intermetallic LaNiPb (space group P63/mmc, #194) | r²SCAN | theoretical density 9.01 g cm⁻³ | energy above the convex hull of competing phases 108 meV/atom | cohesive energy (E_coh) 4.24 eV/atom | N(EF) 0.77 per eV per atom
A15 Nb3Si (space group Pm-3n, #223) | r²SCAN | enthalpy of formation -0.41 eV/atom